Simulation summary

We ran r2SCAN+rVV10 on the (010) face of O6ThTiZr (Cm, no. 8) (3.9 Å thin film) and found that its IP is 7.00 eV.
When a sheet of HfTiS2Se2 (Pm) (1 layer) is calculated with rVV10, the IP is 5.65 eV.
When the (010) face of CrLaS3 (Pnma, no. 62) (7.5 Å thin film) is calculated with r2SCAN+rVV10, the IP is 5.41 eV.
When a 2D form of S7SeSn3Ti (Pm, no. 6) (2 ML) is calculated with r2SCAN+D3(BJ) (remark: doubtful), the IP is 6.39 eV.
We ran GGA-PBEsol on the (100) face of BaIn2Te4 (I422, no. 97) (12.7 Å thin film) and found that its IP is 5.36 eV.
When the (110) surface of GeSi3 (I-42d) (3.9 Å film, hydrogen-capped) is calculated with r²SCAN, the IP is 5.20 eV.
We ran HSEsol on a 2D form of ordered W0.5Mo0.5S2 and found that its IP is 6.27 eV.
We ran GGA-PBEsol on a (001) surface slab of O2Ti (with a thickness of about 7 Å) and found that its IP is 5.70 eV.